Sn7S2Se2Te3 (R-3m), (0001) in-plane biaxial strain of +2.4%, no out-of-plane cell relaxation | SG4 | E(ε) − E(0) 11.34 meV atom⁻¹ | mean in-plane stress (negative in compression) 2.704 GPa
L12 FePd3 (Pm-3m), -2.4% uniaxial strain along [110] | PET-OMat-S (machine-learned potential) | cell volume per atom 14.5 Å³ per atom
ordered ZnTe0.4S0.2Se0.4 (P1), ordering with P1 symmetry, 67% of pairs unlike | vdW-DF-cx | calculated E_gap 1.21 eV
C3H20N4S10 (Fmm2) | r2SCAN+rVV10 | cell volume per atom 13.5 Å³ per atom